DFT results

compound  symmetry  theory  volume [Å³ per atom]
monoclinic sodium lanthanum thulium telluride Na2LaTmTe4  P2/m, No. 10  r²SCAN+rVV10  32.2
cubic ruthenium rhodium zinc silicide RuRhZnSi  F-43m, No. 216  r2SCAN meta-GGA  12.7
HoPtSb  F-43m  r2SCAN meta-GGA  23.4
Ca3MgCu2  C2/m  r2SCAN meta-GGA  28.2
orthorhombic ordered Rb0.25Na0.5Li0.25Cl  Cmcm, No. 63  r²SCAN+rVV10  24.0
Ag4MnCl6F  F-43m  r²SCAN+U+rVV10  26.6
hexagonal tungsten cobalt phosphide WCoP  P-62m, No. 189  r2SCAN meta-GGA  12.0
monoclinic rubidium thallium lead chloride Rb2Tl2PbCl6  C2/m, No. 12  r²SCAN+rVV10  34.5